DFT results

- Zr4V4Sn3Ge (space group I4mm): HSE12s calculated band-gap energy 0.00 eV
- HfPtPdAu (space group I-4m2), in the HfPtPdCu lattice: AM05 calculated band-gap energy 0.00 eV
- Ta5Pd (space group Cmmm): DFT (PBEsol) calculated band-gap energy 0.00 eV
- MgZrZn (space group P4/nmm), (001) biaxial strain, ε = +1.2%: HSE06 hybrid DFT calculated band-gap energy 0.00 eV
- Li2PdH4 (space group I4/mmm): EV93 calculated band-gap energy 1.67 eV
- RbIr2As2 (space group I4/mmm): HSEsol calculated band-gap energy 0.00 eV
- Ca2AlGaTa2O10 (space group C2): DD-PBE0 calculated band-gap energy 6.36 eV
- Hf2GaSb3 (space group P-4m2), at 6 GPa: TPSS calculated band-gap energy 0.00 eV
- ScCu2Zn (space group Fm-3m): HSE06 hybrid DFT calculated band-gap energy 0.00 eV
- AuAg3 (space group I4/mmm), -1% biaxial strain in the (001) plane: r2SCAN meta-GGA calculated band-gap energy 0.00 eV
- Bi4As2Se3 (space group P-3m1), -2% uniaxial strain along [1-100]: B3LYP (remark: doubtful: the k-points may have missed a band edge, or a crossing of bands) calculated band-gap energy 1.19 eV
- HfRu2As2 (space group I4/mmm), on the lattice of HfRu2P2: DFT (PBEsol) calculated band-gap energy 0.00 eV
- rock-salt MgSe, -4.5% strain applied along the [111] axis: DFT (PBEsol) calculated band-gap energy 1.40 eV; vs measured: unstrained MgSe (zinc blende, F-43m): band gap = 4.05 eV (300 K)
- PCl3 (space group P-1): HSE06+D3(BJ) calculated band-gap energy 4.57 eV
- Pt2Ni2CuRu3 (space group Fmmm), (001) biaxial strain, ε = -1%: DFT (PBEsol) calculated band-gap energy 0.00 eV
- MgHg2Pb2S5 (space group Imm2): HSE06 hybrid DFT calculated band-gap energy 1.47 eV
- Sn4Ge3Pb3 (space group R3m): HSE06 hybrid DFT calculated band-gap energy 0.00 eV
- Fe2Co3Sn (space group P-3m1): rSCAN calculated band-gap energy 0.00 eV
- TaNb4Mo (space group Cmmm), +2% strain applied along the [100] axis: r2SCAN meta-GGA calculated band-gap energy 0.00 eV
- RbSbO2 (space group C2/c): DSH calculated band-gap energy 4.51 eV
- Lu3InS6 (space group R3), on the lattice of Y3InS6: HSE06 hybrid DFT calculated band-gap energy 2.73 eV
- Mg3RhCu2 (space group P4/mmm): DFT-LDA calculated band-gap energy 0.00 eV
- MgSbS (space group Pmn21): AM05 calculated band-gap energy 0.00 eV
- PbSiS2Se2 (space group C2): GLLB-SC calculated band-gap energy 1.33 eV